Task: estimate the r2SCAN+rVV10 result for the band of the antisymmetric N-H stretch of weakly hydrogen-bonded NH2 bonded to Al and Mo (one mode per cell) at the reacting site after the step N-H* + MoO2Cl2 → N-MoO2Cl* + HCl on AlN(10$\bar{1}$0) fully covered with Al–NH$_{2}$ and N–H groups (one adsorbate per top-layer Al or N) (0.9 nm² surface cell) (remark: the product may have lower forms; rough for a hydrogen-bonded group).
Answer: Morse estimate of the anharmonic vibrational wave number 3302 1/cm

Q: What does r2SCAN+rVV10 give for the band of the O-H stretch of weakly hydrogen-bonded OH bonded to Si (the lower in wavenumber of 2 such; one mode per cell) at the reacting site after the step O-H* + HfBr4 → O-HfBr3* + HBr on α-cristobalite SiO$_{2}$(101) surface with 4.9 single silanol groups per nm² (1.6 nm² surface cell) (remark: such values missed their lab check in r2SCAN+rVV10; the product may have lower forms; rough for a hydrogen-bonded group)?
A: The Morse estimate of the anharmonic vibrational wave number is 3408 1/cm.

Q: What does r2SCAN+rVV10 give for the band of the antisymmetric N-H stretch of weakly hydrogen-bonded NH2 bonded to Si (5 modes per cell) at the reacting site before the step N-H* + Hf(NEtMe)4 → N-Hf(NEtMe)3* + HNEtMe on (0001) face of beta-Si$_{3}$N$_{4}$ carrying 6.0 NH$_{2}$ sites and 6.0 NH sites per nm² (1.5 nm² surface cell) (remark: such values missed their lab check in r2SCAN+rVV10; rough for a hydrogen-bonded group)?
A: The Morse estimate of the anharmonic vibrational wave number is 3441 1/cm.

Q: What does r2SCAN+rVV10 give for the band of the O-H stretch of hydrogen-bonded OH bonded to two Al and Hf (2 modes per cell) at the reacting site after the step O-H* + HfCl4 → O-HfCl3* + HCl on hydroxylated α-Al2O3(0001), with 15.3 bridging OH per nm² (1.4 nm² cell) (remark: such values missed their lab check in r2SCAN+rVV10; the product may have lower forms; rough for a hydrogen-bonded group)?
A: The Morse estimate of the anharmonic vibrational wave number is 3158 1/cm.